First-principles data

slab model of the monoclinic Hf0.5Zr0.5O2 (110) surface (P21/c, free-standing, 8 cation layers), alternately stacked Hf and Zr planes, 2 Cl replacing one O at a coverage of 1 substitution(s) per 38 Å² cell on each face
functional: LDA on r2SCAN+rVV10 geometries
remark: not checked against measurements
surface formation energy (mean of both faces, relative to the crystal and free HCl and H2O at 0 K): 0.70 J m-2
formation energy relative to bulk monoclinic P21/c and gas-phase HCl and H2O at 0 K: 208.7 meV per cation
E(parent bulk) − E(monoclinic P21/c bulk): 0.3 meV per cation
energy of the exchange reaction between the bare film and HCl, evolving H2O, per O replaced by 2 Cl (negative if exothermic): -2.241 eV
absolute difference in E_vac between the top and bottom surfaces: 0.12 eV

isolated slab with 6 metal-atom layers built from bulk antipolar Pbca ZrO2 in the (100) orientation, indices based on a 10.1 × 5.3 × 5.1 Å unit cell, -1.5% in-plane biaxial strain, no adsorbates
functional: one-shot HSE06 on r2SCAN+rVV10 orbitals and geometries
remark: not checked against measurements; it may have no barrier to the lower form; only metastable
surface formation energy (mean of both faces, relative to the equally strained crystal): 1.84 J m-2
ΔE vs. unstrained bulk m-phase (P21/c): 566.3 meV per cation

freestanding (001)-oriented film of GeO2 in the α-PbO2 structure (Pbcn, 6 cation layers thick), 4.3 × 5.3 × 4.8 Å cell setting, 2×1 lateral supercell, uptake of 2 H2O per 46 Å² of each surface
functional: PBEsol on r2SCAN+rVV10 geometries
remark: the same calculation in r2SCAN+rVV10 missed its lab check
surface formation energy (mean of both faces, relative to the crystal and free H2O at 0 K): 0.31 J m-2
[E(slab + n H2O) − E(bare slab) − n E(H2O)]/n: -1.311 eV

a free-standing (101) film of 5 cation layers cut from tetragonal (P42/nmc) HfO2, indexed on a 3.6 × 3.6 × 5.2 Å cell, with 4 × (O added as a peroxide) on each face per 45 Å² cell
functional: one-shot HSE06 on r2SCAN+rVV10 orbitals and geometries
remark: not checked against measurements; it may have no barrier to the lower form; only metastable
surface formation energy (mean of both faces, relative to the crystal and free O2 at 0 K): 2.28 J m-2

a free-standing (110) film of 4 cation layers cut from rutile (P42/mnm) SnO2, 2×1 cell, with 4 HF taken up on each face per 43 Å² cell
functional: PBEsol on r2SCAN+rVV10 geometries
remark: not checked against measurements
surface formation energy (mean of both faces, relative to the crystal and free HF at 0 K): -0.74 J m-2
energy relative to bulk rutile (P42/mnm) and isolated HF at 0 K: -249.0 meV per cation
[E(slab + n HF) − E(bare slab) − n E(HF)]/n: -1.260 eV

a free-standing (01-11) film of 6 cation layers cut from hexagonal (P-3m1) La2O3, indexed on a 3.9 × 3.9 × 6.1 Å cell, 2×1 cell, with 3 HF taken up on each face per 55 Å² cell
functional: PBEsol on r2SCAN+rVV10 geometries
remark: not checked against measurements
surface formation energy (mean of both faces, relative to the crystal and free HF at 0 K): -0.94 J m-2
ΔE with bulk hexagonal (P-3m1) and free HF at 0 K as references: -267.7 meV per cation
[E(slab + n HF) − E(bare slab) − n E(HF)]/n: -1.891 eV